First-principles data

At the DFT (r2SCAN) level, the potassium strontium phosphide KSrP (space group Pnma) shows an E_f of -0.9 eV atom⁻¹.
At the r2SCAN+DMFT at 600 K with a fixed double counting, paramagnetic level, the zirconium manganese germanide ZrMn6Ge6 (space group P6/mmm) shows an energy gap from paramagnetic DMFT of 0.0 eV, a largest instantaneous local magnetic moment along one axis from DMFT of 2.50 Bohr magnetons and a largest PM-state long-lived site magnetic moment along one axis calculated with DMFT of 1.72 Bohr magnetons.
According to r2SCAN+rVV10, the (010) face of HgCd2Te2Se (space group Cmc21) has a surface formation energy of 0.3 J/m².
At the derived from the RPA on the volume (on r2SCAN's orbitals) level, the lanthanum thorium hydride LaThH4 (space group P4/mmm) shows a density calculated in the random-phase approximation of 7.40 g/cm3.
At the r2SCAN+D4 level, C14S4F8 (space group P21/c) shows a bulk modulus B_0 of 12 GPa.
According to the RPA on formation and cohesion (on r2SCAN's orbitals), SrSiF6 (space group R-3m) has a formation energy in the random phase approximation of -3.75 eV atom⁻¹ and an atomisation energy per atom within the random phase approximation (RPA) of 5.04 eV atom⁻¹.
According to DFT (r2SCAN), ZrGe2O6 (space group P-31m) has an average volume per atom of 10 Å3/atom.
At the DFT (r2SCAN) level, ordered Ba0.5Sr0.5O (space group Fd-3m) shows an E_f of -2.9 eV atom⁻¹.
According to G0W0 from HSE06 with spin-orbit coupling, pyrite-type palladium diarsenide has a signed inversion gap at the G0W0 level (negative when bands are inverted) of 0.77 eV and a class margin from G₀W₀ quasiparticle energies of 0.77 eV.
At the the RPA on the bulk modulus (on r2SCAN's orbitals) level, ordered Hf1.5Zr0.5C (space group R-3m) shows a bulk modulus in the random-phase approximation of 147 GPa.
According to hybrid DFT (HSE06), Li9NS3 (space group Pm-3m) has a calculated minimum direct band gap of 3.49 eV.
At the optB86b-vdW level, GaSI (space group Pca21) shows an E_f of -0.6 eV atom⁻¹.